formula	space group	system	theory	remark	result	experimental value
hexagonal CaMgCuS3	P-6	-	WC	doubtful	D(E) averaged from about 0.4 eV below to about 0.4 eV above E_F 0.509 states/eV per atom	-
monoclinic InSe	-	-	DFT (LDA)	-	calculated band gap 0.47 eV	InSe (γ): band gap = 1.25 eV (direct, bulk)
orthorhombic Sn2GeSi5	Cmm2	-	GFN1-xTB (tight binding)	-	compression modulus 71 GPa	-
orthorhombic Si7C4Ge3	Imm2	under biaxial strain of +3% in the (001) plane	DFT (PBEsol)	-	calculated band gap 0.00 eV	-